Simulation summary

Task: estimate the PBEsol with spin–orbit coupling + Landauer transport result for zinc impurity at the Σ5 (210)[001] symmetric tilt boundary in fcc iridium (sitting substitutionally on Ir positions, solute excess counted as 1.21 solute atoms per nm²) (remark: the same calculation in r2SCAN missed its lab check on pure metals' clean boundaries; may not be converged).
Answer: added area-specific resistance vs. the undoped boundary 0.107 fΩ m², areal resistance 0.603 fΩ m², electron reflection coefficient R (mean) 54.1 % and Landauer G/A 0.8971 ×10¹⁵ S/m²

Task: estimate the r2SCAN result for Ag on Si's site in beta-Si3N4 in P63/m (net spin 1 μB at charge -2 and 0 μB at charge -3).
Answer: offset ΔQ of the potential energy curve minima for charge states -2 and -3 2.51 amu^½ Å and maximum atomic displacement between charge states -2 and -3 0.22 Å

Q: What does ωB97M(2)//PBE0-D3(BJ) give for the gas-phase reaction Rh(allyl)(chd) + H2 → RhH(chd) + propene (chd: 1,3-cyclohexadiene) (remark: not checked against measurements; a lower saddle may have been missed; oxidative addition wasn't searched)?
A: The enthalpy of activation, ΔH‡, at T = 298 K for a single step, with separated reactants as the zero of enthalpy is 178.5 kJ/mol.

Task: estimate the LDA result for a 5-layer stack of WSe2 in AbA CaC BcB CaC AbA stacking (stacking written from the bottom layer up, anion sites capitalized) (remark: not checked against measurements).
Answer: absolute VBM position (referenced to the vacuum above) -5.143 eV and conduction band edge with respect to the vacuum level above the slab -4.166 eV

Task: estimate the r2SCAN result for Mn on Mo's site in Mo2N in I41/amd (rich limits set by the pure elements or spontaneous vacancies, ignoring other compounds) (remark: not checked against measurements; the host's order may not be its lowest; the perfect host can distort, which makes this less sure; may not be converged with the cell's size).
Answer: Mn impurity formation energy in the Mo-rich limit, referenced to bulk Mn -0.93 eV and Mn impurity formation energy in the N-rich limit, referenced to bulk Mn -0.95 eV

Q: What does HSE06 on r2SCAN geometries give for an In atom (bonded to 5 O; to 6 O without the defect; 2.41 Å from the defect) at an O vacancy (charge 0; the missing O was bonded to 1 In and 2 Ga; nearest metals Ga at 1.5 Å, Ga at 1.7 Å, In at 2.4 Å, In at 3.2 Å and Ga at 3.6 Å) in a-InGaZnO₄ (cooling rate 3 K/ps) (remark: such values missed their lab check, which had only other elements; a learned potential made the glass)?
A: The indium-115 quadrupolar coupling C_Q is 385 MHz.

Task: estimate the r2SCAN result for Si substituting for Mo at the coincidence interface of tetragonal MoSi2(110) with TiN(001) (substituting on the most open Mo site, one antisite atom per 1.06 nm², matched at 6:12 surface cells, rotated by 1.7°, TiN strained by 2.7% and -3.8%) (remark: not checked against measurements; an idealized interface, with no sites tried inside the TiN).
Answer: E_seg relative to a substitutional site in bulk MoSi₂ (negative if bound) -3.78 eV

Task: estimate the rev-vdW-DF2//r2SCAN+rVV10 result for initially bare Mo(100), after adsorbing 7.6 S per nm² (0.79 nm² cell) (remark: r2SCAN+rVV10 missed its lab check on level shifts; r2SCAN+rVV10's magnetism here may be an artefact).
Answer: E_vac − E_F 4.68 eV and modification-induced work function change, ΔΦ 0.32 eV